Computed values

DFT (r2SCAN) run on YPdPt2 in P4/mmm finished: phonon-limited resistivity at 300 K along the best direction in r2SCAN = 11.91 μΩ cm, ratio of the highest to the lowest resistivity by direction in r2SCAN = 1.26, phonon-limited resistivity at 77 K by Ziman's formula in r2SCAN = 2.49 μΩ cm, rise of the phonon-limited resistivity with temperature at 300 K in r2SCAN = 0.35 % per K, Drude lifetime of the electrons at 300 K = 15.6 fs, plasma energy in r2SCAN = 4.95 eV
DFT (r2SCAN) run on Pt4Be3 in P4/mmm finished: phonon-limited resistivity at 300 K along the best direction in r2SCAN = 3.39 μΩ cm, ratio of the highest to the lowest resistivity by direction in r2SCAN = 1, phonon-limited resistivity at 77 K by Ziman's formula in r2SCAN = 0.51 μΩ cm, rise of the phonon-limited resistivity with temperature at 300 K in r2SCAN = 0.39 % per K, Drude lifetime of the electrons at 300 K in r2SCAN = 24.4 fs, plasma energy in r2SCAN = 7.69 eV
DFT (r2SCAN) run on ThRh2Si2 in I4/mmm finished: phonon-limited resistivity at 300 K along the best direction in r2SCAN = 14.20 μΩ cm, ratio of the highest to the lowest resistivity by direction in r2SCAN = 2.04, phonon-limited resistivity at 77 K by Ziman's formula in r2SCAN = 2.85 μΩ cm, rise of the phonon-limited resistivity with temperature at 300 K in r2SCAN = 0.385 % per K, Drude lifetime of the electrons at 300 K in r2SCAN = 13.2 fs, plasma energy in r2SCAN = 4.15 eV
DFT (r2SCAN) run on LaPt2Be2C in I4/mmm finished: phonon-limited resistivity at 300 K along the best direction in r2SCAN = 5.77 μΩ cm, ratio of the highest to the lowest resistivity by direction in r2SCAN = 7.52, phonon-limited resistivity at 77 K by Ziman's formula in r2SCAN = 1.25 μΩ cm, rise of the phonon-limited resistivity with temperature at 300 K in r2SCAN = 0.399 % per K, Drude lifetime of the electrons at 300 K in r2SCAN = 24.1 fs, plasma energy in r2SCAN = 5.00 eV